{"compound": "Cs2PtSSe", "space_group": "Imm2", "method": "HSE06", "formation energy per atom [eV per atom]": -1.04}
{"compound": "ScRh4", "space_group": "I4/m", "method": "r²SCAN", "formation energy per atom [eV per atom]": -0.45}
{"compound": "CsNaSb", "space_group": "I4/mmm", "method": "PET-MAD-S 1.6 (machine-learned potential)", "formation energy per atom [eV per atom]": -0.55}
{"compound": "ordered In0.75Ga0.25Te0.25Se0.5S0.25", "space_group": "Pm", "method": "r²SCAN+D3(BJ)", "formation energy per atom [eV per atom]": -0.62}
{"compound": "La4MgIn3", "space_group": "R-3m", "method": "r²SCAN", "formation energy per atom [eV per atom]": -0.53}
{"compound": "LaAuCu2", "space_group": "R3m", "method": "optPBE-vdW", "remark": "doubtful: it includes the strain energy of another functional's geometry", "formation energy per atom [eV per atom]": -0.39}
{"compound": "Y3C2", "space_group": "P-3m1", "method": "SG4", "remark": "doubtful: it includes the strain energy of another functional's geometry", "formation energy per atom [eV per atom]": -0.29}
{"compound": "CuInSn", "space_group": "P42/mmc", "method": "r²SCAN", "formation energy per atom [eV per atom]": -0.01}
{"compound": "Co3PdNi4", "space_group": "R3m", "method": "LDA", "remark": "doubtful: it includes the strain energy of another functional's geometry", "formation energy per atom [eV per atom]": 0.09}
{"compound": "Rb2InBiBr6", "space_group": "R3", "method": "HSE06", "formation energy per atom [eV per atom]": -1.30}
{"compound": "Hf3Zr3TiN7", "space_group": "I4mm", "method": "r²SCAN+SOC", "remark": "doubtful: it includes the strain energy of another functional's geometry", "formation energy per atom [eV per atom]": -1.89}
{"compound": "Mn3V3Si2", "space_group": "Pn-3m", "method": "MACE-MPA-0 (machine-learned potential)", "formation energy per atom [eV per atom]": -0.30}
{"compound": "Hf2Pt3", "space_group": "I4/mmm", "method": "r²SCAN+D3(BJ)", "formation energy per atom [eV per atom]": -1.18}
{"compound": "SrCoGe2O6", "space_group": "C2/c", "method": "r²SCAN", "formation energy per atom [eV per atom]": -2.04}
{"compound": "AgCdAlTe3", "space_group": "Cm", "method": "PBEsol", "formation energy per atom [eV per atom]": -0.31}
{"compound": "SrPd2Au4", "space_group": "I4/mmm", "method": "PET-OMat-S (machine-learned potential)", "formation energy per atom [eV per atom]": -0.44}
{"compound": "Pd2Au4In3", "space_group": "C2/c", "method": "MS-B86bl", "remark": "doubtful: it includes the strain energy of another functional's geometry", "formation energy per atom [eV per atom]": -0.29}
{"compound": "Sc4PtAu2Zn", "space_group": "R-3m", "method": "PBEsol", "formation energy per atom [eV per atom]": -0.83}
{"compound": "Ti4GaC2Se", "space_group": "P-6m2", "method": "r²SCAN+D3(BJ)-ATM", "formation energy per atom [eV per atom]": -1.07}
{"compound": "RaCd2Sb2", "space_group": "P-3m1", "method": "PBEsol", "formation energy per atom [eV per atom]": -0.48}
{"compound": "MoVS3Te", "space_group": "P3m1", "method": "TM", "remark": "doubtful: it includes the strain energy of another functional's geometry", "formation energy per atom [eV per atom]": -0.79}
{"compound": "Ti3RhCo4Ir4", "space_group": "P2/m", "method": "PBEsol", "formation energy per atom [eV per atom]": -0.53}
{"compound": "Y2OBr2", "space_group": "C2/m", "method": "OFR2", "remark": "doubtful: it includes the strain energy of another functional's geometry", "formation energy per atom [eV per atom]": -2.46}
{"compound": "InAlCl6", "space_group": "C2", "system": "sheet, 1 layer", "method": "r²SCAN+D3(BJ)", "formation energy per atom [eV per atom]": -1.59}
{"compound": "SnGeSi4", "space_group": "I-4m2", "method": "PBEsol", "formation energy per atom [eV per atom]": 0.09}
{"compound": "AlB3N2P2", "space_group": "Cm", "method": "r²SCAN+D3(BJ)", "formation energy per atom [eV per atom]": -0.40}
{"compound": "Ca2Rh", "space_group": "I4/mcm", "method": "SOGGA", "remark": "doubtful: it includes the strain energy of another functional's geometry", "formation energy per atom [eV per atom]": -0.22}
{"compound": "YNi4ZnSn2", "space_group": "R-3m", "method": "r²SCAN+rVV10", "formation energy per atom [eV per atom]": -0.33}
{"compound": "Ru3Co2Al5", "space_group": "P2/m", "method": "revTPSS", "remark": "doubtful: it includes the strain energy of another functional's geometry", "formation energy per atom [eV per atom]": -0.62}
{"compound": "Rh2NiIn3", "space_group": "P-3m1", "method": "PET-OMat-S (machine-learned potential)", "formation energy per atom [eV per atom]": -0.27}
{"compound": "HfPtGa6", "space_group": "R-3m", "method": "r²SCAN+SOC", "formation energy per atom [eV per atom]": -0.34}
{"compound": "ScPd5Ag2", "space_group": "I4/mmm", "method": "HSE06", "remark": "doubtful: it includes the strain energy of another functional's geometry", "formation energy per atom [eV per atom]": -0.59}